formula  space group  system  functional  remark  result  experiment
TiNbSi4  F222  (010) biaxial strain, ε = -3.6%  GGA-PBE  -  V/N 13.6 Å^3/atom  -
Mo5Cr2  Fmmm  +2% biaxial strain in the (001) plane  revPBE  -  mean density of states in a window of roughly ±0.2 eV centred on EF 0.753 states/eV per atom  -
ordered CdSe0.5Te0.5  P3m1  -  PBE+D3(BJ)  -  B0 47 GPa  -
LiBiS2  P4/mmm  (001) biaxial strain, ε = +0.75%  CHGNet 0.3.0 (machine-learned potential)  -  V/N 22.4 Å^3/atom  -
ordered Hf0.5Zr0.25Ti0.25O2  Pm  -  MS2  -  theoretical minimum direct band gap 3.495 eV  -
MnFe  P4/mmm  -  MEAM (force field)  without LO-TO splitting  highest-frequency Γ mode without LO–TO splitting 209 cm⁻¹  -
ordered Hf0.5Ti0.5VO4  P2  (001) biaxial strain, ε = -0.8%  MACE-MPA-0 (machine-learned potential)  -  total energy per atom referenced to zero strain 1.092 meV atom⁻¹; mean in-plane stress σ∥ (positive = tensile) -1.772 GPa  -
CdGeN2  P3m1  (10-10) biaxial strain, ε = +2%  GGA-PBEsol  -  V/N 13.7 Å^3/atom  -
Fe9Au2Zn  Pmmm  -  GGA-PBE  -  V/N 13.2 Å^3/atom  -
Hf2ZrC3  Cmcm  -  LDA  -  mean density of states in a window of roughly ±0.4 eV centred on EF 0.145 states/eV per atom  -
AlNbO4  Cmmm  (010) biaxial strain, ε = +1.6%  GGA-PBE  -  frequency of the lowest Γ-point optical mode (negative values denote imaginary frequencies) -95.36 cm⁻¹; one-third of the trace of the high-frequency dielectric tensor 5.209; mean long-wavelength refractive index 2.282  -
YSc3Al3N7  R3m  +3.6% biaxial strain in (0001), no Poisson relaxation  GGA-PBEsol  -  theoretical minimum direct band gap 1.514 eV  -
SrCd2O3  Cmmm  -  GGA-PBEsol  doubtful  mean density of states in a window of roughly ±0.2 eV centred on EF 0.061 states/eV per atom  -
Pb3ZrO5  I4/mcm  -  GGA-PBEsol  -  theoretical minimum direct band gap 1.641 eV  -
LaFe3Sn2  P6/mmm  +1.6% biaxial strain in (0001), no Poisson relaxation  GGA-PBE  -  magnetization M 1.04 Bohr magnetons per atom  -
LuSbV2O8  I-4m2  -  PBE+U  -  V/N 13.5 Å^3/atom  -
ordered MoS0.75Se1.25  P3m1  P3m1-ordered, unlike-pair fraction 15%  HSE06@PBE  -  theoretical minimum direct band gap 1.712 eV  -
SnSi2CO8  C2  -  GGA-PBEsol  -  formation enthalpy -1.94 eV per atom  -
W2MoS4Se2  P3m1  -1% uniaxial strain along [0001]  GFN1-xTB (tight binding)  -  V/N 17.6 Å^3/atom  -
10H-ZnS  -  P63mc starting geometry  mBJ  -  theoretical minimum direct band gap 3.757 eV  ZnS (β, F-43m): band gap 3.6 eV (0 K)
InSnTe2  P4/mmm  +1% biaxial strain in the (001) plane  TPSS  -  mean density of states in a window of roughly ±0.2 eV centred on EF 0.417 states/eV per atom; avg. Fermi velocity vF 5.945 10⁵ m/s; total energy per atom referenced to zero strain 0.922 meV atom⁻¹; mean in-plane stress σ∥ (positive = tensile) 0.895 GPa  -
Ge3Si11  R3m  -  GGA-PBEsol  -  arithmetic mean of the Voigt and Reuss shear moduli 59.93 GPa; VRH Young's modulus 145.5 GPa; second-order elastic constant C11 173.0 GPa; second-order elastic constant C12 46.09 GPa; second-order elastic constant C13 36.18 GPa  -
TaSiC2  P-4m2  -  GGA-PBEsol  -  mean density of states in a window of roughly ±0.2 eV centred on EF 0.507 states/eV per atom; avg. Fermi velocity vF 4.163 10⁵ m/s  -
CuAlAsCl  R3m  -  LDA  -  formation enthalpy -0.37 eV per atom  -